Simulation summary

crystal	symmetry	case	experiment	method	work function φ [eV]
Al2Cu2Pt	-	slab cut parallel to the (001) plane, thickness ≈ 13 Å, indexed as {110} in the underlying tetragonal cell, Ag substituted for the outermost Cu	-	DFT-PBE	3.69
Sb2Te3(100)	Immm	6.5 Å thick layer	Sb2Te3 (R-3m): work function 4.45 eV	DFT (LDA)	5.00